Computed values

Within PBE, a sheet of GeSb2Te4 is found to have an E_vac − E_VBM of 4.94 eV.

Neutral antisite Te on the Mo sublattice (next to 3 S and 3 Se) in Mo₂SSe₂Te [P3m1] (24-atom cell, from the pure elements) was studied in r2SCAN+rVV10 (remark: doubtful: it includes the strain energy of another functional's geometry), where its ΔEf equals 5.72 eV.

Zr₅CN₄ (110) [I4/mmm] (4.6 Å film) was studied in LDA (remark: doubtful: it includes the strain energy of another functional's geometry), where its surface energy σ equals 1.95 J/m².

TaNbCN [P3m1] was studied in PET-OMAD-S (machine-learned potential), where its incompressibility equals 306 GPa.